formula	functional	remark	thermochemical reaction threshold ΔE(0 K) [eV]
gas-phase electron-impact dissociative ionization e + TaCl2(NH2) → TaCl(NH2)⁺ + Cl + 2e	PBE0-D3(BJ)//ωB97X-D3(BJ)	not checked against measurements; a ground state's spin is unsure	11.96